[HSE06] calcium hafnium oxide (Ca₂HfO₄) (Pbam, No. 55), temperature: 300: lattice thermal conductivity along the c axis at room temperature (BTE, HSE06) = 13.97 W m-1 K-1